{"formula": "monoanion [PtCl3(H2O)]⁻ in water solution", "case": "square planar, spin multiplicity 1", "xc": "B3LYP-D4/C-PCM with no outer waters", "shortest bond length from Pt to Cl [Å]": 2.302, "longest bond length from Pt to Cl [Å]": 2.347, "bond length from Pt to water [Å]": 2.117}
{"formula": "[PtCl4(OH)2]²⁻ anion in water", "case": "singlet state, octahedral geometry", "xc": "B3LYP-D4/C-PCM with no outer waters", "shortest bond length from Pt to Cl [Å]": 2.372, "longest bond length from Pt to Cl [Å]": 2.383, "bond length from Pt to hydroxide [Å]": 2.019}